Relaxed structures from a DFT study of interstitial Cl in amorphous In-Ga-Zn oxide (In:Ga:Zn = 4:1:1)

They can include metastable forms and reference structures, such as a clean host or a free molecule. Learned potentials proposed many of the starting structures, and made any amorphous part.

A periodic cell (ClGa12In48O102Zn12, charge -1), relaxed in r2SCAN:
175
Lattice="13.1555 0 0 0 13.1555 0 0 0 13.1555" pbc="T T T"
O 1.107 0.587 0.145
In 3.68 7.244 0.054
O 4.9 3.412 0.18
In 7.151 6.891 0.388
In 8.81 3.764 0.502
O 2.344 5.61 0.68
O 9.547 11.193 0.688
Ga 11.401 1.527 0.799
In 5.944 1.659 0.818
O 2.383 11.439 0.778
O 9.586 1.78 1.031
In 2.964 0.385 1.156
O 12.135 5.327 1.225
In 10.51 6.687 1.243
In 0.31 11.968 1.175
O 0.736 8.255 1.26
O 11.611 12.932 1.262
O 5.289 11.005 1.378
O 7.378 0.167 1.538
In 3.609 4.171 1.548
O 8.86 7.983 1.673
O 7.31 3.056 1.8
In 3.543 9.931 1.852
In 0.72 6.268 1.98
O 9.706 4.758 2.145
O 6.509 5.939 2.064
O 3.8 7.866 2.051
O 2.709 2.378 2.213
O 12.048 2.501 2.279
O 4.745 0.569 2.42
O 12.298 10.723 2.55
In 10.402 11.586 2.55
Ga 11.624 4.274 2.667
O 1.285 0.068 2.857
In 8.52 1.506 2.861
In 6.289 12.053 2.865
O 11.748 7.356 3
In 0.8 2.249 3.199
O 0.653 4.439 3.222
In 13.133 8.949 3.166
In 7.791 4.886 3.29
O 6.238 8.812 3.342
O 3.922 5.113 3.36
In 5.176 6.978 3.354
O 1.991 10.107 3.363
O 8.434 11.002 3.354
In 8.322 8.802 3.568
O 10.053 0.098 3.891
O 1.516 7.084 3.878
In 3.817 1.69 3.971
O 7.243 0.397 4.234
O 8.369 3.082 4.336
O 11.217 4.694 4.45
O 8.733 6.576 4.389
O 5.249 11.182 4.444
O 5.389 2.875 4.531
In 1.604 11.96 4.527
In 2.194 5.135 4.554
O 6.335 5.678 4.784
In 10.764 7.043 4.787
O 10.058 9.051 4.881
Zn 8.537 12.24 4.913
O 12.891 2.026 5.048
O 2.245 2.831 4.981
In 2.438 8.747 4.964
O 3.102 0.196 5.208
In 11.655 0.414 5.16
O 4.459 8.074 5.193
Ga 5.749 9.512 5.193
O 0.083 8.838 5.421
O 12.839 11.884 5.409
Zn 9.597 3.954 5.483
Ga 5.213 4.421 5.515
O 7.381 8.713 5.622
In 6.94 1.962 5.652
O 2.586 10.683 5.942
In 12.552 3.972 5.988
Ga 7.555 6.699 6.005
O 3.764 5.345 6.159
In 4.516 12.146 6.21
O 1.064 5.242 6.347
Zn 12.435 10.24 6.487
Ga 1.774 1.974 6.604
O 8.351 5.005 6.636
O 11.593 6.463 6.64
In 8.976 9.467 6.727
O 8.588 11.608 6.683
O 8.586 1.419 6.812
In 0.413 7.215 6.785
O 2.452 7.805 6.836
Ga 4.263 7.097 6.93
O 5.732 0.638 6.965
O 5.957 3.553 7.028
O 10.769 3.674 6.998
O 5.417 10.357 6.95
O 11.196 0.332 7.187
O 6.094 6.921 7.268
O 8.832 7.418 7.399
O 1.376 0.41 7.494
O 0.438 2.987 7.563
O 3.141 2.689 7.701
O 10.847 9.996 7.689
Zn 10.16 2.041 7.804
Ga 2.277 10.682 7.75
Zn 10.263 11.87 7.761
In 2.613 4.742 7.943
In 10.056 5.691 7.894
Zn 12.884 12.785 7.947
In 7.548 0.049 8.019
O 0.478 10.77 8.078
O 3.518 12.075 8.177
In 7.37 4.241 8.403
In 5.021 2.199 8.473
O 3.764 6.404 8.699
Zn 7.286 7.626 8.72
O 0.634 6.986 8.833
O 3.126 9.567 8.93
O 8.28 9.495 9.031
In 4.958 10.681 9.013
O 7.083 2.108 9.1
O 9.239 4.368 9.27
O 9.132 12.394 9.336
In 2.363 0.337 9.366
Ga 0.365 3.259 9.368
O 6.573 11.969 9.395
In 10.277 8.974 9.615
O 11.95 12.253 9.612
O 10.225 1.791 9.707
In 2.341 7.833 9.702
O 1.732 4.428 9.783
O 7.053 5.871 9.801
O 10.28 6.83 9.785
O 12.149 4.306 10.035
O 4.197 1.069 10.07
O 4.783 3.8 10.086
Ga 10.561 0.097 10.217
O 0.8 1.658 10.223
In 12.289 6.488 10.172
Cl 5.646 8.541 10.213
In 0.07 10.664 10.246
Ga 8.119 11.014 10.221
O 12.178 8.831 10.377
In 5.02 5.841 10.479
O 1.663 11.997 10.59
Zn 8.082 2.166 10.707
Zn 8.827 5.449 10.865
Zn 10.905 3.159 10.954
O 1.496 9.19 11.219
O 9.701 10.286 11.193
O 4.629 11.303 11.157
Zn 5.593 13.042 11.178
O 3.062 6.586 11.274
In 3.986 2.586 11.607
O 9.118 3.415 11.696
In 1.618 5.116 11.804
O 0.126 6.511 11.945
In 2.728 10.782 11.885
O 7.337 11.502 11.881
O 10.25 0.023 11.989
O 7.018 1.144 12.022
Ga 0.683 1.841 12.08
O 2.044 3.135 12.326
O 12.079 2.321 12.416
O 5.422 6.326 12.511
In 12.98 8.59 12.543
O 12.783 10.799 12.542
Zn 11.027 11.487 12.515
O 7.249 8.773 12.723
In 5.81 10.249 12.653
O 4.352 0.775 12.763
O 8.818 5.841 12.802
O 3.892 9.293 12.902
O 10.967 8.164 13.007
In 8.442 12.944 12.968
In 9.21 9.287 13.071

A periodic cell (ClGa12In48O102Zn12, charge -1), relaxed in HSE06:
175
Lattice="13.1555 0 0 0 13.1555 0 0 0 13.1555" pbc="T T T"
In 3.714 7.229 0.033
O 1.095 0.591 0.145
O 4.849 3.392 0.224
In 7.158 6.872 0.374
In 8.822 3.765 0.499
O 2.349 5.628 0.663
O 9.542 11.189 0.668
Ga 11.402 1.544 0.807
O 2.367 11.425 0.771
In 5.899 1.658 0.866
O 9.601 1.816 1.071
In 0.288 11.971 1.145
In 2.925 0.376 1.186
O 11.602 12.944 1.244
O 12.154 5.381 1.269
In 10.541 6.735 1.302
O 0.698 8.258 1.269
O 5.285 10.982 1.389
O 7.378 0.168 1.543
In 3.541 4.16 1.561
O 8.871 7.988 1.679
O 7.311 3.057 1.781
In 3.532 9.91 1.827
In 0.759 6.281 1.988
O 3.83 7.859 2.017
O 9.712 4.781 2.124
O 6.534 5.96 2.066
O 2.704 2.362 2.247
O 12.084 2.532 2.257
O 4.736 0.566 2.426
O 12.289 10.73 2.528
In 10.399 11.596 2.514
Ga 11.62 4.284 2.656
O 1.293 0.059 2.852
In 8.511 1.518 2.857
In 6.288 12.055 2.861
O 11.726 7.407 3.038
In 0.801 2.255 3.218
O 0.726 4.439 3.205
In 13.125 8.97 3.163
In 7.794 4.892 3.28
O 3.914 5.116 3.344
In 5.176 6.968 3.347
O 8.446 10.998 3.328
O 6.245 8.787 3.359
O 2.014 10.088 3.357
In 8.315 8.811 3.566
O 10.075 0.078 3.877
O 1.536 7.079 3.869
In 3.813 1.678 3.993
O 7.268 0.413 4.233
O 8.364 3.094 4.329
O 11.246 4.704 4.434
O 8.742 6.552 4.402
O 5.333 11.193 4.476
In 1.649 11.938 4.504
O 5.371 2.854 4.577
In 2.208 5.141 4.559
O 6.336 5.66 4.778
In 10.75 7.073 4.807
O 10.021 9.053 4.888
Zn 8.55 12.224 4.891
O 12.837 2.03 5.015
O 2.226 2.782 5.009
In 2.432 8.734 4.963
In 11.699 0.358 5.111
O 3.157 0.133 5.173
O 4.449 8.07 5.18
Ga 5.752 9.496 5.197
O 0.091 8.825 5.417
O 12.892 11.858 5.36
Zn 9.605 3.994 5.456
Ga 5.231 4.412 5.545
O 7.383 8.711 5.628
In 6.948 1.954 5.659
O 2.594 10.657 5.937
In 12.553 3.95 5.972
Ga 7.552 6.697 5.998
O 3.763 5.327 6.158
In 4.548 12.135 6.224
O 1.051 5.235 6.332
Zn 12.467 10.249 6.487
O 8.362 5.011 6.648
O 11.581 6.497 6.64
Ga 1.779 2.004 6.663
In 8.967 9.472 6.733
O 8.579 11.616 6.678
In 0.409 7.205 6.779
O 2.447 7.772 6.816
O 8.562 1.46 6.876
Ga 4.254 7.083 6.915
O 5.74 0.643 6.986
O 10.774 3.7 6.97
O 5.399 10.34 6.959
O 11.215 0.267 7.115
O 5.977 3.548 7.052
O 6.08 6.924 7.242
O 8.82 7.419 7.396
O 1.383 0.434 7.53
O 0.431 3.006 7.577
Zn 10.235 2.012 7.74
O 3.158 2.735 7.712
O 10.849 9.994 7.669
Ga 2.297 10.672 7.744
Zn 10.248 11.863 7.773
In 2.582 4.764 7.945
In 10.061 5.706 7.888
In 7.543 0.04 8.019
Zn 12.881 12.799 7.976
O 0.502 10.777 8.077
O 3.524 12.064 8.184
In 7.43 4.203 8.39
In 5.013 2.223 8.5
O 3.761 6.393 8.694
Zn 7.274 7.61 8.693
O 0.632 7.017 8.828
O 3.137 9.548 8.923
O 8.31 9.522 9.014
In 4.964 10.669 9.014
O 7.059 2.138 9.144
O 9.28 4.38 9.284
O 9.133 12.46 9.343
In 2.363 0.316 9.39
Ga 0.332 3.256 9.391
O 6.583 11.946 9.378
O 10.708 1.792 9.567
In 10.29 8.994 9.598
O 11.93 12.194 9.612
In 2.342 7.833 9.706
O 1.71 4.437 9.775
O 7.041 5.834 9.763
O 10.298 6.858 9.756
O 4.174 1.084 10.083
O 12.169 4.348 10.087
Ga 10.597 0.136 10.206
O 0.842 1.675 10.247
O 4.779 3.78 10.155
In 12.294 6.508 10.167
Cl 5.684 8.538 10.204
In 0.08 10.651 10.238
Ga 8.129 11.034 10.209
O 12.173 8.842 10.382
In 5.019 5.822 10.461
O 1.669 11.977 10.595
Zn 8.807 5.471 10.841
Zn 7.78 2.253 10.859
Zn 10.854 3.173 10.905
O 1.492 9.19 11.22
O 9.694 10.28 11.187
O 4.622 11.279 11.165
Zn 5.48 13.043 11.23
O 3.071 6.586 11.262
In 3.933 2.588 11.648
O 9.068 3.325 11.692
In 1.606 5.138 11.786
O 0.135 6.541 11.93
In 2.722 10.766 11.891
O 7.334 11.475 11.877
O 10.185 0.036 11.957
O 6.905 1.096 12.101
Ga 0.66 1.858 12.095
O 2.009 3.169 12.343
O 12.061 2.327 12.421
O 5.441 6.326 12.478
In 12.965 8.599 12.545
O 12.758 10.801 12.535
Zn 10.995 11.492 12.457
In 5.813 10.236 12.662
O 4.282 0.785 12.791
O 8.781 5.798 12.768
O 7.248 8.765 12.755
O 3.896 9.282 12.89
O 10.956 8.162 13.014
In 8.406 12.913 12.964
In 9.206 9.283 13.068

A periodic cell (Ga12In48O102Zn12), relaxed in r2SCAN:
174
Lattice="13.1555 0 0 0 13.1555 0 0 0 13.1555" pbc="T T T"
In 3.619 7.251 0.139
O 1.156 0.553 0.22
O 4.941 3.397 0.218
In 7.152 6.893 0.387
In 8.88 3.713 0.465
O 9.623 11.136 0.615
O 2.373 5.564 0.745
Ga 11.471 1.507 0.836
In 6.023 1.646 0.805
O 2.453 11.429 0.824
O 9.646 1.733 1.019
In 3.048 0.372 1.14
O 12.143 5.273 1.205
In 10.515 6.647 1.191
O 11.67 12.884 1.244
O 0.766 8.228 1.258
In 0.412 11.929 1.3
O 5.351 10.957 1.422
O 7.447 0.157 1.554
In 3.653 4.128 1.601
O 8.87 7.971 1.575
O 7.389 3.049 1.813
In 3.596 9.941 1.914
In 0.697 6.242 1.985
O 9.746 4.708 2.137
O 6.479 5.932 2.059
O 3.782 7.873 2.138
O 2.737 2.336 2.24
O 12.074 2.466 2.311
O 4.792 0.545 2.422
In 10.39 11.5 2.539
O 12.317 10.705 2.605
Ga 11.655 4.247 2.681
O 1.314 0.029 2.943
In 8.581 1.497 2.881
In 6.329 12.057 2.877
O 11.801 7.29 2.962
In 0.827 2.204 3.233
O 0.638 4.403 3.231
In 7.79 4.828 3.206
In 0.001 8.914 3.183
O 3.936 5.053 3.442
In 5.162 6.945 3.373
O 6.268 8.759 3.433
O 2.012 10.091 3.402
O 8.456 10.952 3.358
In 8.348 8.751 3.46
O 10.092 0.043 3.861
O 1.529 7.052 3.886
In 3.836 1.621 3.984
O 7.291 0.4 4.229
O 8.713 6.565 4.24
O 8.39 3.114 4.389
O 5.401 2.815 4.537
O 11.238 4.687 4.488
O 5.294 11.164 4.456
In 2.154 5.107 4.576
In 1.674 11.923 4.614
In 10.776 6.917 4.721
O 10.117 8.951 4.723
O 6.317 5.615 4.759
Zn 8.558 12.25 4.928
O 12.835 1.996 5.029
O 2.248 2.785 4.997
In 2.466 8.698 4.985
In 11.668 0.343 5.165
Ga 5.809 9.494 5.235
O 3.141 0.185 5.298
O 4.514 8.029 5.284
O 0.129 8.821 5.425
Zn 9.576 4.05 5.524
Ga 5.136 4.369 5.457
O 12.929 11.889 5.521
In 6.975 1.949 5.676
O 7.462 8.598 5.69
Ga 7.454 6.716 5.801
In 12.558 3.849 6.027
O 2.677 10.612 5.987
O 3.743 5.328 6.187
In 4.588 12.112 6.262
O 0.995 5.222 6.351
In 9.193 9.43 6.536
Ga 1.921 1.917 6.649
O 8.508 5.409 6.644
Zn 12.6 10.229 6.568
O 8.66 11.487 6.639
O 8.65 1.294 6.737
O 11.477 6.596 6.705
In 0.365 7.196 6.796
O 5.759 0.643 6.939
O 2.429 7.76 6.866
O 5.523 10.327 6.945
O 6.043 3.623 6.989
Ga 4.254 7.059 6.976
O 10.738 3.698 7.053
O 11.237 0.319 7.199
O 6.165 6.789 7.322
O 1.47 0.375 7.554
O 0.54 2.938 7.574
O 10.953 9.995 7.65
O 3.258 2.739 7.681
Zn 10.295 11.841 7.735
Zn 10.126 2.003 7.789
Ga 2.441 10.523 7.815
Zn 12.947 12.792 7.947
In 2.569 4.74 7.962
In 10.122 5.613 8.033
In 7.567 0.086 8.082
O 8.972 7.997 8.083
O 0.642 10.645 8.148
O 3.613 11.953 8.243
In 7.085 4.858 8.269
In 5.121 2.228 8.492
O 3.802 6.38 8.739
O 0.664 6.87 8.835
Zn 7.144 7.858 8.84
O 3.371 9.378 8.946
O 7.089 1.929 9.093
In 5.13 10.591 9.073
O 8.856 4.396 9.201
O 9.108 12.216 9.305
In 2.455 0.222 9.41
Ga 0.427 3.158 9.389
In 10.359 8.761 9.475
O 6.512 12.163 9.482
O 11.976 12.203 9.564
O 10.209 1.708 9.687
In 2.32 7.788 9.724
O 6.808 9.509 9.702
O 1.752 4.378 9.831
O 6.942 6.195 9.944
O 10.383 6.583 9.922
O 12.14 4.167 9.962
O 4.217 1.097 10.07
O 4.911 3.821 10.126
In 12.389 6.321 10.228
Ga 10.517 13.132 10.153
O 0.867 1.576 10.252
In 0.074 10.628 10.261
Ga 7.908 10.953 10.271
O 12.205 8.765 10.365
Zn 8.117 2.31 10.592
In 4.976 5.845 10.604
O 1.677 11.952 10.654
Zn 8.844 5.422 10.885
O 9.409 9.947 10.877
Zn 11.011 2.973 10.993
Zn 5.658 13.055 11.147
O 1.518 9.15 11.208
O 4.655 11.236 11.187
O 3.05 6.578 11.322
In 4.072 2.569 11.616
O 9.248 3.437 11.653
In 1.678 5.044 11.874
In 2.753 10.733 11.92
O 10.296 13.114 11.936
O 0.187 6.443 12.002
O 7.346 11.559 11.966
O 7.115 1.259 12.054
Ga 0.77 1.763 12.102
O 12.168 2.257 12.446
O 2.121 3.07 12.355
In 12.993 8.554 12.539
O 5.372 6.377 12.587
O 12.863 10.759 12.583
O 7.228 8.749 12.676
In 5.834 10.244 12.671
Zn 11.237 11.671 12.739
O 4.441 0.746 12.752
O 8.794 5.793 12.825
In 9.227 9.267 12.908
In 8.496 13.003 12.95
O 10.982 8.128 12.962
O 3.908 9.266 12.951
